Calculated properties

crystal & space group & method & unscreened Drude plasma energy [eV] & smallest principal Drude plasma energy ħω_p [eV] & lowest plasmon energy [eV] & solar absorptivity of the opaque material [%] & T$_{vis}$ of a 10 nm film [%] & energy width ΔE of the hyperbolic window [eV] \\
\hline
MgHf$_2$In$_3$ & Cmmm & r2SCAN & 4.38 & 3.89 & 13.34 & 45 & 18 & 0.00 \\